Calculated properties

At the B2GP-PLYP-D3(BJ)//ωB97X-D3(BJ) level, the gas-phase dissociative ionization e⁻ + V(NtBu)Cl3 → V(NtBu)Cl2⁺ + Cl + 2 e⁻ (remark: not checked against measurements) shows a thermochemical threshold energy at 0 K of 12.03 eV.
At the ωB97M-V//ωB97X-D3(BJ) level, the gas-phase dissociative electron attachment e⁻ + P(OH)(OiPr)2 → P(OH)(OiPr) + OiPr⁻ (remark: not checked against measurements) shows a thermochemical threshold energy at 0 K of 2.35 eV.
At the r2SCAN-D4//ωB97X-D3(BJ) level, the gas-phase dissociative electron attachment e⁻ + CrO2H(NMe2) → Cr(O)H(NMe2) + O⁻ (remark: not checked against measurements; the double hybrid and the other functionals disagree) shows a thermochemical threshold energy at 0 K of 4.36 eV.
At the r2SCAN-D4//ωB97X-D3(BJ) level, the electron-impact appearance of THF⁺ from gaseous W(CO)4(thf), with neutral W(CO)4 and 2 e⁻ as co-products (thf: tetrahydrofuran) (remark: not checked against measurements) shows a thermochemical threshold energy at 0 K of 10.50 eV.